orthorhombic GdTiO₃ | r²SCAN+U shifted to the HSE06 gap | refractive index n_a at 589 nm: 2.68 | index of refraction along b at a wavelength of 589 nm: 2.41 | refractive index at 589 nm for light polarized along c: 2.65
Rh₄PdZn₅ (P4/mmm, tetragonal) | r2SCAN | DOS at E_F: 0.36 per eV per atom
C₅H₉NO₃S (P2₁2₁2₁, orthorhombic) | r²SCAN+rVV10 | E above hull: 135 meV/atom | cohesive energy E_c: 4.46 eV atom⁻¹ | volumetric mass density: 1.60 g/cm^3
KNbBr₆ (F4̄3m, cubic) | r²SCAN+SOC | valence-band split-off energy: 0.27 eV | spin splitting of the valence band: 0.00 meV | spin splitting Δ_CB: 0.00 meV
RbMn₅S₈ (P1, triclinic) | r2SCAN | valence-band hole effective mass at an angle of 4° to a: 0.76 m₀ | hole effective mass at 5° from the b axis: 4.4 m₀ | valence-band hole effective mass at an angle of 4° to the reciprocal axis c*: 12 m₀
Ta₇Nb₂Pd (P1̄, triclinic) | r2SCAN | imaginary part of the interband dielectric function at 0.5 eV: 142 | imaginary part of the interband dielectric function at 0.75 eV: 83 | imaginary part of the interband dielectric function at 1 eV: 49 | imaginary part of the interband dielectric function at 1.25 eV: 35 | imaginary part of the interband dielectric function at 1.5 eV: 27 | imaginary part of the interband dielectric function at 2 eV: 18
Mg₃HfRh₄ (P4/mmm, tetragonal) | r2SCAN | DOS at E_F: 0.36 per eV per atom
ScSbO₄ (I4₁md, tetragonal) | r2SCAN | slope of E_g versus pressure: 38.0 meV/GPa | theoretical slope of E_g versus the natural logarithm of volume: -7.23 eV | theoretical hydrostatic deformation potential of the lowest direct gap (dE/d ln V): -7.23 eV | bulk modulus B: 190 GPa